Computed values

[PBEsol ΔSCF on HSE06 geometries] SiO2 on InGaZnO4 (both amorphous), Zn atom (bonded to 4 O at 1.93 to 2.13 Å; 4.1 Å from the defect's centre; 3.2 Å into the amorphous InGaZnO4 from the interface) at a Ga vacancy with added H (charge 0; 2.8 Å into the amorphous InGaZnO4 from the interface) in a stack (remark: atoms' shifts narrowly missed their lab check; one small model of the interface; includes a wider rearrangement of the stack): core-level Zn 2p binding-energy shift (relative to the mean line inside the amorphous InGaZnO4 without the defect) = 0.34 eV, initial-state part of the Zn 2p shift (relative to the mean line inside the amorphous InGaZnO4 without the defect) = 0.27 eV, final-state (screening) part of the Zn 2p shift (relative to the mean line inside the amorphous InGaZnO4 without the defect) = 0.07 eV
[r²SCAN] low-density amorphous InGaZnO4 (5.53 g/cm³), O atom (bonded to 1 In, 1 Ga and 2 Zn; 3.70 Å from the defect) at interstitial H (charge -1; as H on metal; nearest metals Ga at 1.6 Å, Zn at 1.7 Å, Ga at 3.1 Å, Ga at 3.1 Å and Ga at 3.1 Å) (remark: such values missed their lab check; a learned potential made the glass; usually not the lowest form at this charge): quadrupole coupling C_Q of ¹⁷O = 2.32 MHz, field-gradient asymmetry η = 0.48
[optB88-vdW//rev-vdW-DF2] cyclo-C(CH2CH3)CHCH(O)CHCH_ads at the Ru(10-11) surface (remark: the same calculation in rev-vdW-DF2 missed its lab check): formation energy (against CH4(g), H2O(g) and H2(g)) = 4.79 eV
[r2SCAN on r2SCAN+rVV10 geometries] free-standing β-Ga2O3 (001) slab (C2/m phase) with 2 cation layers, indexed with a = 12.2 Å, b = 3.0 Å, c = 5.8 Å, no adsorbates (remark: not checked against measurements; the film left that phase as it relaxed, and what it became depends on the search): excess energy per surface area (mean of both faces, relative to the crystal) = 0.943 J/m², energy relative to the bulk β (C2/m) phase = 547.9 meV per cation, magnitude of the difference between its faces' vacuum levels = 0.00 eV
[ωB97M-V/SMD//B3LYP-D4] Si-N hydrolysis reaction, assisted by H2PO4⁻, in aqueous etching of silicon nitride (modeled as a Si(NHSiH3)3-NH2 cluster), 3 extra explicit H2O, [etchant] = 1 M, associative alternative to the lowest pathway found (remark: this method missed its lab check; ωB97M-V's Si-N barriers are far below those from measured etch rates): Gibbs energy barrier at 25 °C (largest rise from the reactants or any minimum reached first) = 67.4 kJ/mol
[B2GP-PLYP-D3(BJ)//ωB97X-D3(BJ)] the gas-phase ion-pair formation e⁻ + Ta(OMe)2 → Ta(OMe)⁺ + OCH3⁻ + e⁻ (remark: not checked against measurements; a ground state's spin is unsure): thermochemical threshold energy at 0 K = 10.61 eV
[optB88-vdW//r2SCAN+rVV10] a-Si2N2O with mixed termination (1.7 NH2 + 3.4 OH + 3.4 NH per nm²), reaction O-H* + SnCl4 → O-SnCl3* + HCl, in-plane cell area 1.18 nm² (remark: r2SCAN+rVV10 missed its lab check on barriers; its edge-sharing tetrahedra may be unusually reactive; one patch of a glass that a learned potential made; the slab has a lower form): activation barrier (from the adsorbed state) = 0.86 eV, transition-state energy (relative to the separated reactants) = -0.43 eV
[optB88-vdW//rev-vdW-DF2] SiH2OH/Mo(110) adsorption system (remark: the same calculation in rev-vdW-DF2 missed its lab check; some starts fell apart, so it may be short-lived): formation energy (against H2O(g), SiH4(g) and H2(g)) = -2.76 eV
[HSE] indium phosphide, Na interstitial (Na_i), in the energetically most favorable arrangement on its migration route (remark: the same calculation in r2SCAN missed its lab check): relaxation volume (charge +1, Fermi level at the valence band top) = 16.6 Å³, relaxation volume (charge +1, Fermi level at the conduction band bottom) = 30.7 Å³
[HSE06 ΔSCF on r2SCAN+rVV10 geometries] bare Si(100) in the p(2×2) buckled-dimer reconstruction, C atom (bonded to 3 H and N; one of 8 alike) of intact adsorbed Zr(NMe2)4, adsorption density 0.85 nm⁻² (remark: not checked against measurements): core-level C 1s binding-energy shift (relative to C bonded to 3 H and N in gaseous Zr(NMe2)4) = 0.10 eV
[optB88-vdW//rev-vdW-DF2] elementary step H2* → 2H* on Rh(111) with an O precoverage of 7.9 × 10¹⁴ atoms/cm², slab cell with a surface area of 1.01 nm² (remark: the same calculation in rev-vdW-DF2 missed its lab check on clean surfaces' barriers; the layer rearranges into a higher form than its reference, and a lower one may exist; the search may have missed a lower arrangement of the layer; getting through the layer probably has a higher barrier): activation barrier from the adsorbed reactant = 0.37 eV, reverse activation barrier from the separately adsorbed products = 0.53 eV, energy of the transition state relative to the gas-phase reactant = 0.27 eV
[rev-vdW-DF2//PBE0-D3(BJ)] gas-phase reaction Al(N(CH3)2)(C2H5)2 → Al(N(CH3)2)(C2H5) + C2H5 (remark: not checked against measurements): reaction enthalpy at 298 K = 298.7 kJ/mol
[HSE06 ΔSCF] o-phase Hf0.5Zr0.5O2(100) on an amorphous SiO2 layer, Si atom (bonded to 3 O at 1.60 to 1.64 Å and 1 Si at 2.42 Å; 1.3 Å from the defect's centre; 3.5 Å into the amorphous SiO2 from the interface) at an O vacancy (charge 0; 3.3 Å into the amorphous SiO2 from the interface) in a stack (remark: atoms' shifts narrowly missed their lab check; one small model of the interface; the alloy is an ordered stand-in; the frozen core made Si's shifts 12% too large in test molecules): core-level Si 2p binding-energy shift (relative to the same atom without the defect) = -0.57 eV
[r2SCAN+rVV10] freestanding (101)-oriented ZrO2 thin film 8 cation layers thick, cut from the ferroelectric orthorhombic Pca2_1 phase, spontaneous polarization along c, positive termination gains 1 Cl⁻ and negative termination gains 1 H⁺, both per 37 Å² (remark: not checked against measurements): mean bond length of O bound to 2 cations (at the polarization's negative face) = 1.98 Å, mean Bader charge of O bound to 2 cations (at the polarization's negative face) = -1.25 e, mean bond length of O bound to 3 cations (at the polarization's negative face) = 2.16 Å, mean Bader charge of O bound to 3 cations (at the polarization's negative face) = -1.32 e, mean bond length of OH bound to 2 cations (at the polarization's negative face) = 2.24 Å, mean Bader charge of OH bound to 2 cations (at the polarization's negative face) = -0.72 e
[ωB97X-D3(BJ)] gaseous MoF6, name: molybdenum hexafluoride: Mo-F distance (center to ligand) = 1.817 Å, smallest F-Mo-F angle = 90 degrees, largest F-Mo-F angle = 180 degrees
[ωB97M-V/C-PCM//B3LYP-D4] the aqueous cleavage of the Si-N bond of SiH-NH at a corner of the cage Si4(NH)6, whose other corners bear H (a cluster model of silicon nitride) by F⁻, 3 further explicit waters, etchant at 1 mol/L, associative path (remark: this method missed its lab check; the change with temperature is unreliable; ωB97M-V's Si-N barriers are far below those from measured etch rates): log10 of the Eyring rate per bond in s⁻¹ (80 °C, 1 mol/L of etchant) = 2.9
[HSE06//r2SCAN+rVV10] structurally rearranged amorphous SiO2 carrying free OH groups after adsorbing 2.8 HCl molecules per square nanometer, 1.45 nm² slab cell (remark: a rebuilt layer, which a real surface needn't reach; one patch of a glass that a learned potential made): shift of the vacuum level from the unmodified surface (against the potential deep in the slab) = 0.44 eV
[detailed balance with unit sticking on optB88-vdW//rev-vdW-DF2] CH3 adsorbed on Si-terminated TiSi(210) (axes b < c < a) (remark: the same calculation in rev-vdW-DF2 missed its lab check on binding energies): log10 of the desorption rate constant in s⁻¹ (200 °C) = -3.1, log10 of the desorption rate constant in s⁻¹ (300 °C) = 0.3, log10 of the desorption rate constant in s⁻¹ (400 °C) = 2.8
[scalar-relativistic Hartree-Fock] S–Y pair (neutral atoms, isolated), lowest state found, referenced to the free atoms (remark: not checked against measurements): interaction energy (1.8 Å apart) = 1.439 eV, interaction energy (2 Å apart) = -2.157 eV
[ωB97M(2)//PBE0-D3(BJ)] gas-phase reaction [Ta(NH2)5]2 → 2 Ta(NH2)5 (remark: not checked against measurements): dissociation enthalpy at 298 K = 146.7 kJ/mol
[RPBE//rev-vdW-DF2] elementary step *ZnF → *Zn + *F on W(110): activation barrier from the adsorbed reactant = 0.02 eV
[transition-state theory on rev-vdW-DF2//r2SCAN+rVV10 (no better than guessing on published processes)] clean Mo(110) compared with amorphous SiO2 with an OH density of 4.1 nm⁻², initial uptake of Mo(CO)6 after the inhibitor pyridine (100 Pa; a layer with a one-molecule gap in each cell wherever it stays), at 10 Pa precursor (remark: this method missed its lab check on sticking probabilities; first steps on ideal surfaces, not a film's selectivity; one patch of a glass that a learned potential made; the slab has a lower form; this approach missed its lab check on selectivity; uptake on Mo(110) is rough): log10 of the uptake rate on Mo(110) over that on SiO2 (150 °C) = 7.1, log10 of the uptake rate on Mo(110) over that on SiO2 (250 °C) = 5.5, log10 of the uptake rate on Mo(110) over that on SiO2 (350 °C) = 4.4
[ωB97M-V/C-PCM//B3LYP-D4] the aqueous cleavage of the Si-O bond of Si(CH3)(OH)2-OSiH3 (a cluster model of a low-k organosilicate) by HF with H3PO4, 3 further explicit waters, etchant at 1 mol/L, its parts already together, associative path (remark: this method missed its lab check): Gibbs energy barrier at 25 °C (largest rise from the reactants or any minimum reached first) = 84.3 kJ/mol, log10 of the Eyring rate per bond in s⁻¹ (25 °C, 1 mol/L of preassociated etchant) = -2.0
[a collision-limit estimate on r2SCAN-D4//PBE0-D3(BJ) with Lindemann falloff] gas-phase reaction SiBr3N(CH3)2 → SiBr2N(CH3)2 + Br (remark: not checked against measurements): log10 of an upper bound on the rate constant in s⁻¹ (300 °C, in 100 Pa of N2) = -15.7
[ωB97X-D3(BJ)] vapor-phase SiH2 insertion into a bond of SiH(CH3)3 producing CH3SiH2SiH(CH3)CH3: Hirshfeld charge on the less positive Si at the reaction site in the product = 0.21 e, Hirshfeld charge on the more positive Si at the reaction site in the product = 0.26 e
[ωB97M-V//ωB97X-D3(BJ)] gas-phase protolysis Pt(CH3)3Cp + CH3OH → Pt(CH3O)(CH3)2Cp + CH4: Eckart tunneling factor at the highest transition state (100 °C) = 3.8, Eckart tunneling factor at the highest transition state (200 °C) = 2.1, Eckart tunneling factor at the highest transition state (300 °C) = 1.6, Eckart tunneling factor at the highest transition state (400 °C) = 1.4
[HISS] O vacancy with 2 Al substituting for 2 neighboring Hf near the a-HfO2/a-InGa3Zn2O8 interface, in the amorphous HfO2, 0.2 Å away from interface 1 (remark: one site in one model; shallow levels aren't counted; a nearby site is lower; a lower state of another sort isn't counted): stable charge across the gap of amorphous InGa3Zn2O8 = 0.00 e
[DFT-LDA] a parallel bilayer of WSe2 in AbA BcB stacking, under a vertical pressure of 0.5 GPa, sites lettered from the bottom, anions in capitals (remark: not checked against measurements): interlayer spacing between the facing atomic planes = 3.015 Å, electrostatic potential step (vacuum above minus below) = -75.3 mV, interlayer shear mode of rigid layers = 18.0 cm-1, interlayer breathing mode of rigid layers = 28.5 cm-1, splitting of the top two valence bands at K = 89 meV, mean electrostatic potential at the upper layer's atoms minus the lower's = -71.9 mV
[HSE06 on r2SCAN geometries (VASP)] Ge (space group Fd-3m), N on Ge's site at the coherent twin boundary on (111), charge +1 (remark: not checked against measurements): segregation energy (on the site nearest the fault plane, negative if bound) = -0.024 eV, segregation energy (on the lowest site near the fault, negative if bound) = -0.036 eV
[PBE0-D3(BJ)] gas-phase reaction TaHF4 → TaF3 + HF (remark: not checked against measurements; the saddle lies below the separated products): activation enthalpy at 298 K (one step) = 267.0 kJ/mol, activation entropy at 298 K and 1 bar (one step) = 8 J/(mol K)
[PBEsol on HSE06 geometries] β-silicon nitride, As substituting for N (AsN), charge +1, spin 1/2, on the N site with 3 Si at a mean 1.73 Å, about C3h symmetry, nucleus: Si with 4 N at 1.72 to 1.74 Å, 3.98 Å from the atom with the most spin, mean of 6 alike (remark: this charge is never the stable one): net spin on the atom (in its Voronoi cell) = 0.000 electrons
[DFT-LDA] wurtzite Al0.83Sc0.17N with La on 16.7% of the cation sites, stress-free, one quasi-random Al32Sc8La8N48 cell, lowest unconstrained path found for polarization reversal in 48 formula units (remark: not checked against measurements; the path passes a structure below both polar states): switching barrier = 17.9 meV per formula unit